Computed values

transition-state theory on PBEsol with r2SCAN+rVV10's prefactor run on single Sb atom adsorbed on Os(0001) (remark: the same calculation in r2SCAN+rVV10 missed its lab check on barriers) finished: Γ_hop per path in the easiest direction at 25 °C = 6.1e+08 s⁻¹, Γ_hop per path in the easiest direction at 100 °C = 3.1e+09 s⁻¹, Γ_hop per path in the easiest direction at 250 °C = 1.9e+10 s⁻¹, Γ_hop per path in the easiest direction at 400 °C = 5.4e+10 s⁻¹
transition-state theory on PBEsol with r2SCAN+rVV10's prefactor run on isolated Al adatom on strained Cu(100) (in-plane εxx = εyy = −1.5%) (remark: not checked against measurements) finished: Γ_hop per path in the easiest direction at 25 °C = 5200 s⁻¹, Γ_hop per path in the easiest direction at 100 °C = 350000 s⁻¹, Γ_hop per path in the easiest direction at 250 °C = 4.2e+07 s⁻¹, Γ_hop per path in the easiest direction at 400 °C = 6.1e+08 s⁻¹
transition-state theory on r2SCAN+rVV10 run on single tungsten adatom on Ta(110) whose surface layer is a quarter Ir (remark: not checked against measurements; the added element's arrangement is assumed) finished: Γ_hop per path in the easiest direction at 25 °C = 1e-20 s⁻¹, Γ_hop per path in the easiest direction at 100 °C = 3.6e-14 s⁻¹, Γ_hop per path in the easiest direction at 250 °C = 1.1e-06 s⁻¹, Γ_hop per path in the easiest direction at 400 °C = 0.015 s⁻¹
transition-state theory on r2SCAN+rVV10 run on single tungsten adatom on Al(111) whose surface layer is a quarter Ta (remark: not checked against measurements; the adatom is metastable, as it's lower once it enters or rearranges the surface; the added element's arrangement is assumed) finished: Γ_hop per path in the easiest direction at 25 °C = 0.0018 s⁻¹, Γ_hop per path in the easiest direction at 100 °C = 2.1 s⁻¹, Γ_hop per path in the easiest direction at 250 °C = 6300 s⁻¹, Γ_hop per path in the easiest direction at 400 °C = 540000 s⁻¹